{"formula": "triclinic LaAu3As2 (lanthanum gold arsenide)", "sg": "P-1", "case": "point defect Zr_{La}, 1-in-4 replacement", "xc": "r2SCAN", "DOS near EF (about ±0.4 eV) [states/eV per atom]": 0.251}
{"formula": "Zr4NbGa3", "sg": "I4/mcm", "case": "Ta substituting for Zr, 12.5% Ta", "xc": "PBEsol", "DOS near EF (about ±0.4 eV) [states/eV per atom]": 0.898}
{"formula": "monoclinic Sn3Si2 (tin silicide)", "sg": "Cm", "case": "point defect Ge_{Si} (next to 1 Si and 3 Sn), 1-in-12 replacement", "xc": "PBEsol", "DOS near EF (about ±0.4 eV) [states/eV per atom]": 0.101}
{"formula": "Ge4Si11C", "sg": "Pm", "case": "neutral Si vacancy (site 8 of 11), 32-atom cell", "xc": "r2SCAN+D3(BJ)", "DOS near EF (about ±0.4 eV) [states/eV per atom]": 0.138}
{"formula": "NiAu3", "sg": "P4/mmm", "case": "neutral Au vacancy (12-fold site), 32-atom cell", "xc": "r2SCAN", "remark": "doubtful: the average over energy may be far from the value at the Fermi level itself, and can even change the other way", "DOS near EF (about ±0.4 eV) [states/eV per atom]": 0.978}
{"formula": "La4Rh3", "sg": "I-43d", "case": "neutral La interstitial, 28-atom cell", "xc": "vdW-DF3-opt2", "remark": "doubtful: the average over energy may be far from the value at the Fermi level itself, and can even change the other way", "DOS near EF (about ±0.4 eV) [states/eV per atom]": 0.746}
{"formula": "monoclinic Y5ZrN6 (yttrium zirconium nitride)", "sg": "C2/m", "xc": "r2SCAN", "DOS near EF (about ±0.4 eV) [states/eV per atom]": 0.128}
{"formula": "TiTe4", "sg": "P4/mcc", "xc": "rev-vdW-DF2", "DOS near EF (about ±0.4 eV) [states/eV per atom]": 0.346}
{"formula": "monoclinic Os-Pd compound Os3Pd4", "sg": "C2/m", "xc": "BEEF-vdW", "DOS near EF (about ±0.4 eV) [states/eV per atom]": 1.084}
{"formula": "BaFeCoP2", "sg": "I-4m2", "case": "neutral Fe vacancy, 25-atom cell", "xc": "PBEsol", "DOS near EF (about ±0.4 eV) [states/eV per atom]": 0.569}
{"formula": "tetragonal Y2Ni3ZnGe4 (yttrium nickel zinc germanide)", "sg": "P-4m2", "case": "point defect In_{Zn}, 1-in-4 replacement", "xc": "r2SCAN", "DOS near EF (about ±0.4 eV) [states/eV per atom]": 0.372}
{"formula": "tetragonal Mg-Au-In compound Mg2AuIn", "sg": "P4/mmm", "case": "point defect Cu_{Mg}, 1-in-16 replacement", "xc": "PBEsol", "DOS near EF (about ±0.4 eV) [states/eV per atom]": 0.341}
{"formula": "monoclinic SSc6Te4", "sg": "C2/m", "xc": "r2SCAN+SOC", "DOS near EF (about ±0.4 eV) [states/eV per atom]": 0.527}
{"formula": "tetragonal Ir4Zn3Si (iridium zinc silicide)", "sg": "I4/mmm", "case": "neutral point defect O_{i}, periodic cell with 32 atoms", "xc": "LDA", "DOS near EF (about ±0.4 eV) [states/eV per atom]": 0.347}
{"formula": "cubic Au-In compound AuIn2", "sg": "Fm-3m", "xc": "SOGGA", "remark": "doubtful", "DOS near EF (about ±0.4 eV) [states/eV per atom]": 0.306}
{"formula": "rhombohedral CGe2Si", "sg": "R3m", "case": "neutral point defect Si_{C}, periodic cell with 28 atoms", "xc": "GFN1-xTB (tight binding)", "DOS near EF (about ±0.4 eV) [states/eV per atom]": 0.225}
{"formula": "trigonal VW2TaS8 (vanadium tungsten tantalum sulfide)", "sg": "P3m1", "case": "neutral point defect v_{W} (site 2 of 2), periodic cell with 36 atoms", "xc": "HSE06+D3(BJ)", "DOS near EF (about ±0.4 eV) [states/eV per atom]": 0.104, "near-EF spin polarization [%]": -10.67, "largest local spin magnetic moment μ_spin [μ_B]": 1.177}
{"formula": "Hf2Ti2P5", "sg": "C2/m", "xc": "PBEsol", "DOS near EF (about ±0.4 eV) [states/eV per atom]": 0.399, "enthalpy of mixing ΔH_mix from the I4/m end members Ti4P5 and Hf4P5 [meV atom⁻¹]": 24.95}
{"formula": "hexagonal GeMn3", "sg": "P63/mmc", "case": "point defect Ni_{Ge}, 1-in-6 replacement", "xc": "r2SCAN", "DOS near EF (about ±0.4 eV) [states/eV per atom]": 0.725, "near-EF spin polarization [%]": -35.84, "cell spin magnetic moment [μ_B]": 62.66, "largest local spin magnetic moment μ_spin [μ_B]": 3.646}
{"formula": "SrY3Zn4", "sg": "P4/mmm", "case": "neutral Zn-on-Sr antisite, 32-atom cell", "xc": "HSE06", "DOS near EF (about ±0.4 eV) [states/eV per atom]": 0.599}
{"formula": "monoclinic Ba-Mg-Al compound BaMg9Al3", "sg": "C2/m", "case": "point defect Cu_{Mg} (10-fold site), 1-in-36 replacement", "xc": "PBEsol", "remark": "doubtful", "DOS near EF (about ±0.4 eV) [states/eV per atom]": 0.419}
{"formula": "LaPdBi2", "sg": "C2/m", "xc": "HSE06", "DOS near EF (about ±0.4 eV) [states/eV per atom]": 0.442}
{"formula": "orthorhombic Nb-Co-Al compound NbCo6Al5", "sg": "Cmmm", "case": "neutral point defect V_{Co} (next to 7 Al, 6 Co and 1 Nb), periodic cell with 36 atoms", "xc": "PBEsol", "DOS near EF (about ±0.4 eV) [states/eV per atom]": 0.584, "near-EF spin polarization [%]": 11.36, "cell spin magnetic moment [μ_B]": 3.237, "largest local spin magnetic moment μ_spin [μ_B]": 0.406}
{"formula": "Hf3Co2Cu2Au", "sg": "Ama2", "xc": "r2SCAN", "DOS near EF (about ±0.4 eV) [states/eV per atom]": 0.655, "enthalpy of mixing ΔH_mix from the P-62m end members Hf3Co2Au3 and Hf3Co2Cu3 [meV atom⁻¹]": -12.51}